Calculated properties

HfZr2TiSi8 (Cm) | LDA | electronic density of states near the Fermi level (within about 0.4 eV): 0.266 states/eV per atom
InGaB6Sb8 (Amm2) | PBE+D3(BJ) | calculated bandgap: 0.0 eV
Re2C (P63/mmc, No. 194), neutral native C interstitial (C_i), 24-atom simulation cell | RPBE | electronic density of states near the Fermi level (within about 0.4 eV): 0.312 states/eV per atom
Ga5AlAs6 (P3m1, No. 156), neutral As antisite on the Ga site (As_Ga) (site 3 of 5), 36-atom supercell, elemental reference states | revPBE+D3 (remark: doubtful: it includes the strain energy of another functional's geometry) | formation energy: 2.0 eV